Simulation summary

[HSE] Hg2Zn2Se3S [Pm, monoclinic]: heat of formation = -0.57 eV atom⁻¹
[r²SCAN] Pb3P4 [P-43m, cubic]: heat of formation = 0.33 eV atom⁻¹
[r²SCAN] Y3Mn4Ge4 [Immm]: heat of formation = -0.63 eV atom⁻¹
[MACE-MPA-0+D3(BJ) (machine-learned potential)] Bi4S3Te3 [R3m, rhombohedral]: heat of formation = -0.38 eV atom⁻¹